Relaxed structures from a DFT study of these cases:
- Ir in place of one Si atom in the top plane of the Si-terminated C49-TiSi2(021) surface; axes a < c < b
- Ir in place of one Si atom 0.3 Å below the Si-terminated C49-TiSi2(021) surface; axes a < c < b
- Ir in place of one Si atom 5.1 Å below the Si-terminated C49-TiSi2(021) surface; axes a < c < b
- Ir in place of one Si atom 5.4 Å below the Si-terminated C49-TiSi2(021) surface; axes a < c < b

They can include metastable forms, forms that only their symmetry keeps from distorting, and reference structures, such as a clean host or a free molecule. Many lattices were held, and may come from another functional. Learned potentials proposed many of the starting structures, and made any amorphous part.

A slab (1 Ir, 47 Si and 24 Ti atoms), relaxed in rev-vdW-DF2 with the first 24 atoms held:
72
Lattice="9.3262 0 0 -3.2944 8.7249 0 0 0 25.3" pbc="T T F"
Si 5.663 0.383 5.5
Si 7.674 3.291 5.5
Si 0.358 6.2 5.5
Si 3.088 2.163 5.871
Si 5.099 5.072 5.871
Si -2.217 7.98 5.871
Ti 8.273 0.728 6.526
Ti 0.958 3.636 6.526
Ti 2.968 6.545 6.526
Ti 5.544 2.615 6.798
Ti -1.771 5.523 6.798
Ti 0.239 8.431 6.798
Si 1.403 1.179 7.454
Si 3.414 4.087 7.454
Si 5.425 6.996 7.454
Si 6.144 0.051 7.824
Si 8.154 2.959 7.824
Si 0.839 5.868 7.824
Si 4.296 1.328 8.66
Si 6.307 4.237 8.66
Si -1.009 7.145 8.66
Si 9.037 0.2 9.031
Si 1.721 3.109 9.031
Si 3.732 6.017 9.031
Ti 6.914 1.666 9.703
Ti -0.4 4.577 9.703
Ti 1.613 7.481 9.702
Ti 2.17 0.649 10
Ti 4.188 3.555 10.004
Ti 6.196 6.459 10.004
Si 0.042 2.12 10.63
Si 2.061 5.023 10.641
Si 4.072 7.931 10.641
Si 4.777 0.997 10.982
Si 6.791 3.902 10.99
Si -0.529 6.812 10.982
Si 2.94 2.267 11.849
Si -2.366 8.082 11.849
Si 4.964 5.165 11.872
Si 7.664 1.153 12.232
Si 0.344 4.056 12.232
Si 2.379 6.952 12.242
Ti 5.537 2.606 12.847
Ti -1.766 5.532 12.847
Ti 0.256 8.419 12.812
Ti 0.794 1.6 13.133
Ti 2.83 4.491 13.169
Ti 4.84 7.399 13.169
Si 6.005 0.157 13.816
Si 7.98 3.08 13.844
Si 0.691 5.96 13.816
Si 3.44 1.851 14.159
Si 5.498 4.796 14.194
Si -1.8 7.761 14.159
Si 8.94 0.305 15
Si 1.588 3.161 15
Si 3.662 6.065 15.135
Si 1 7.905 15.429
Si 6.269 2.11 15.523
Si -1.043 5.023 15.523
Ti 2.123 0.681 16.011
Ti 4.085 3.481 15.96
Ti 6.229 6.582 15.96
Ti -0.56 2.536 16.31
Ti 1.474 5.423 16.256
Ti 3.489 8.339 16.256
Si 4.662 0.994 17.017
Si -0.567 6.921 17.016
Si 6.552 4.067 17.095
Si 9.124 0.1 17.334
Si 1.845 3.062 17.334
Ir 4.491 5.491 17.325

A slab (1 Ir, 47 Si and 24 Ti atoms), relaxed in rev-vdW-DF2 with the first 24 atoms held:
72
Lattice="9.3262 0 0 -3.2944 8.7249 0 0 0 25.3" pbc="T T F"
Si 5.663 0.383 5.5
Si 7.674 3.291 5.5
Si 0.358 6.2 5.5
Si 3.088 2.163 5.871
Si 5.099 5.072 5.871
Si -2.217 7.98 5.871
Ti 8.273 0.728 6.526
Ti 0.958 3.636 6.526
Ti 2.968 6.545 6.526
Ti 5.544 2.615 6.798
Ti -1.771 5.523 6.798
Ti 0.239 8.431 6.798
Si 1.403 1.179 7.454
Si 3.414 4.087 7.454
Si 5.425 6.996 7.454
Si 6.144 0.051 7.824
Si 8.154 2.959 7.824
Si 0.839 5.868 7.824
Si 4.296 1.328 8.66
Si 6.307 4.237 8.66
Si -1.009 7.145 8.66
Si 9.037 0.2 9.031
Si 1.721 3.109 9.031
Si 3.732 6.017 9.031
Ti 6.91 1.67 9.699
Ti -0.403 4.577 9.702
Ti 1.605 7.488 9.699
Ti 2.179 0.653 10.008
Ti 4.18 3.547 10.008
Ti 6.194 6.463 9.996
Si 0.054 2.117 10.639
Si 2.06 5.018 10.639
Si 4.061 7.938 10.622
Si 4.773 0.998 10.994
Si 6.788 3.897 10.986
Si -0.522 6.815 10.986
Si 4.959 5.171 11.843
Si -2.359 8.076 11.843
Si 2.982 2.237 11.938
Si 7.655 1.153 12.22
Si 0.366 4.045 12.235
Si 2.352 6.973 12.22
Ti -1.749 5.508 12.83
Ti 5.542 2.627 12.867
Ti 0.227 8.429 12.866
Ti 0.805 1.574 13.148
Ti 2.833 4.508 13.148
Ti 4.818 7.415 13.1
Si 5.98 0.164 13.818
Si 8.01 3.052 13.829
Si 0.701 5.97 13.829
Si 5.508 4.869 14.155
Si -1.882 7.669 14.155
Si 3.592 1.815 14.395
Si 8.854 0.246 14.977
Si 1.695 3.127 15.022
Si 3.625 6.172 14.977
Si 6.236 2.111 15.495
Si -0.972 4.971 15.468
Si 0.955 7.962 15.495
Ti 1.944 0.522 16.006
Ti 4.22 3.814 16.006
Ti 6.173 6.478 16.01
Ti -0.462 2.499 16.28
Ti 1.52 5.366 16.28
Ti 3.404 8.393 16.269
Ir 4.215 1.385 16.769
Si 6.771 3.942 17.041
Si -0.569 6.814 17.041
Si 9.05 0.079 17.313
Si 3.85 6.047 17.313
Si 2.093 2.852 17.364

A slab (1 Ir, 47 Si and 24 Ti atoms), relaxed in rev-vdW-DF2 with the first 24 atoms held:
72
Lattice="9.3262 0 0 -3.2944 8.7249 0 0 0 25.3" pbc="T T F"
Si 5.663 0.383 5.5
Si 7.674 3.291 5.5
Si 0.358 6.2 5.5
Si 3.088 2.163 5.871
Si 5.099 5.072 5.871
Si -2.217 7.98 5.871
Ti 8.273 0.728 6.526
Ti 0.958 3.636 6.526
Ti 2.968 6.545 6.526
Ti 5.544 2.615 6.798
Ti -1.771 5.523 6.798
Ti 0.239 8.431 6.798
Si 1.403 1.179 7.454
Si 3.414 4.087 7.454
Si 5.425 6.996 7.454
Si 6.144 0.051 7.824
Si 8.154 2.959 7.824
Si 0.839 5.868 7.824
Si 4.296 1.328 8.66
Si 6.307 4.237 8.66
Si -1.009 7.145 8.66
Si 9.037 0.2 9.031
Si 1.721 3.109 9.031
Si 3.732 6.017 9.031
Ti 6.92 1.664 9.554
Ti -0.414 4.601 9.685
Ti 1.581 7.487 9.685
Ti 2.169 0.654 9.995
Ti 4.186 3.553 10.003
Ti 6.186 6.465 9.995
Si 2.045 5.034 10.642
Si 0.012 2.114 10.662
Si 4.058 7.967 10.662
Si -0.566 6.839 10.994
Si 4.913 0.998 11.062
Si 6.833 3.776 11.062
Si -2.434 8.13 11.834
Si 2.979 2.242 11.875
Si 4.986 5.146 11.875
Ir 7.411 1.325 12.06
Si 0.318 4.072 12.222
Si 2.334 6.989 12.222
Ti -1.808 5.564 12.858
Ti 0.188 8.451 12.858
Ti 5.42 2.701 12.991
Ti 0.777 1.623 13.135
Ti 2.786 4.522 13.147
Ti 4.788 7.425 13.135
Si 5.996 0.216 13.791
Si 7.948 3.039 13.791
Si 0.647 6.001 13.806
Si -1.919 7.774 14.184
Si 3.402 1.903 14.251
Si 5.453 4.87 14.251
Si 8.813 0.355 14.956
Si 1.547 3.214 14.997
Si 3.571 6.143 14.997
Si -1.094 5.048 15.457
Si 0.923 7.966 15.457
Si 6.207 2.157 15.561
Ti 2.042 0.709 16.018
Ti 4.064 3.638 16.016
Ti 6.09 6.564 16.019
Ti -0.601 2.568 16.321
Ti 1.423 5.464 16.293
Ti 3.417 8.38 16.321
Si -0.656 6.901 17.029
Si 4.592 1.069 17.069
Si 6.655 4.052 17.069
Si 9.078 0.172 17.288
Si 1.774 3.074 17.32
Si 3.782 5.98 17.32

A slab (1 Ir, 47 Si and 24 Ti atoms), relaxed in rev-vdW-DF2 with the first 24 atoms held:
72
Lattice="9.3262 0 0 -3.2944 8.7249 0 0 0 25.3" pbc="T T F"
Si 5.663 0.383 5.5
Si 7.674 3.291 5.5
Si 0.358 6.2 5.5
Si 3.088 2.163 5.871
Si 5.099 5.072 5.871
Si -2.217 7.98 5.871
Ti 8.273 0.728 6.526
Ti 0.958 3.636 6.526
Ti 2.968 6.545 6.526
Ti 5.544 2.615 6.798
Ti -1.771 5.523 6.798
Ti 0.239 8.431 6.798
Si 1.403 1.179 7.454
Si 3.414 4.087 7.454
Si 5.425 6.996 7.454
Si 6.144 0.051 7.824
Si 8.154 2.959 7.824
Si 0.839 5.868 7.824
Si 4.296 1.328 8.66
Si 6.307 4.237 8.66
Si -1.009 7.145 8.66
Si 9.037 0.2 9.031
Si 1.721 3.109 9.031
Si 3.732 6.017 9.031
Ti 6.928 1.658 9.692
Ti -0.408 4.601 9.689
Ti 1.583 7.482 9.689
Ti 2.192 0.66 9.996
Ti 4.19 3.551 9.976
Ti 6.189 6.441 9.996
Si 2.044 5.034 10.62
Si 0.029 2.113 10.658
Si 4.065 7.952 10.658
Si 4.846 0.971 11.014
Si 6.835 3.849 11.014
Si -0.596 6.86 10.988
Si 3.013 2.279 11.848
Si 4.965 5.101 11.848
Si -2.533 8.199 11.82
Si 0.328 4.112 12.214
Si 2.301 6.965 12.214
Ir 7.902 0.986 12.363
Ti -1.816 5.561 12.84
Ti 0.188 8.46 12.84
Ti 5.556 2.606 12.873
Ti 0.936 1.729 13.147
Ti 2.79 4.519 13.136
Ti 4.745 7.239 13.147
Si 6.019 0.184 13.798
Si 7.986 3.03 13.798
Si 0.635 6.009 13.818
Si -1.91 7.768 14.148
Si 3.486 1.94 14.219
Si 5.448 4.779 14.219
Si 8.77 0.385 14.826
Si 1.622 3.243 15.037
Si 3.571 6.063 15.037
Si 6.25 2.127 15.484
Si -1.093 5.05 15.463
Si 0.922 7.964 15.464
Ti 2.029 0.724 15.944
Ti 6.072 6.572 15.944
Ti 4.104 3.611 16.052
Ti -0.568 2.58 16.314
Ti 1.409 5.474 16.309
Ti 3.418 8.345 16.314
Si 4.636 1.1 17.037
Si 6.641 4 17.036
Si -0.691 6.925 17.007
Si 9.074 0.174 17.189
Si 1.801 3.064 17.347
Si 3.802 5.958 17.347

A slab (1 Ir, 47 Si and 24 Ti atoms), relaxed in rev-vdW-DF2 with the first 24 atoms held:
72
Lattice="9.3262 0 0 -3.2944 8.7249 0 0 0 25.3" pbc="T T F"
Si 5.663 0.383 5.5
Si 7.674 3.291 5.5
Si 0.358 6.2 5.5
Si 3.088 2.163 5.871
Si 5.099 5.072 5.871
Si -2.217 7.98 5.871
Ti 8.273 0.728 6.526
Ti 0.958 3.636 6.526
Ti 2.968 6.545 6.526
Ti 5.544 2.615 6.798
Ti -1.771 5.523 6.798
Ti 0.239 8.431 6.798
Si 1.403 1.179 7.454
Si 3.414 4.087 7.454
Si 5.425 6.996 7.454
Si 6.144 0.051 7.824
Si 8.154 2.959 7.824
Si 0.839 5.868 7.824
Si 4.296 1.328 8.66
Si 6.307 4.237 8.66
Si -1.009 7.145 8.66
Si 9.037 0.2 9.031
Si 1.721 3.109 9.031
Si 3.732 6.017 9.031
Ti 6.92 1.663 9.714
Ti -0.427 4.616 9.716
Ti 1.562 7.493 9.716
Ti 2.236 0.687 9.949
Ti 6.179 6.39 9.949
Ti 4.172 3.563 10.006
Si 2.028 5.045 10.636
Si 0.072 2.064 10.675
Si 4.126 7.928 10.675
Si 4.774 1.015 10.999
Si 6.768 3.9 10.998
Si -0.701 6.932 11.006
Ir -2.63 8.264 11.774
Si 2.942 2.279 11.883
Si 4.939 5.167 11.883
Si 0.311 4.09 12.24
Si 2.316 6.989 12.24
Si 7.703 1.122 12.255
Ti 5.52 2.631 12.876
Ti -1.83 5.538 12.854
Ti 0.204 8.481 12.854
Ti 0.824 1.712 13.242
Ti 2.778 4.527 13.159
Ti 4.721 7.349 13.243
Si 5.977 0.173 13.843
Si 7.981 3.071 13.843
Si 0.621 6.018 13.813
Si -1.971 7.81 14.08
Si 3.445 1.936 14.238
Si 5.438 4.818 14.238
Si 8.869 0.316 15.043
Si 1.606 3.25 15.066
Si 3.559 6.075 15.066
Si 6.24 2.133 15.519
Si -1.096 5.061 15.471
Si 0.91 7.962 15.471
Ti 2.049 0.71 15.998
Ti 6.092 6.557 15.998
Ti 4.093 3.618 16.065
Ti -0.572 2.568 16.317
Ti 1.401 5.478 16.334
Ti 3.427 8.353 16.317
Si -0.694 6.927 17.022
Si 4.63 1.073 17.055
Si 6.664 4.014 17.056
Si 9.102 0.155 17.357
Si 1.802 3.066 17.374
Si 3.8 5.956 17.374
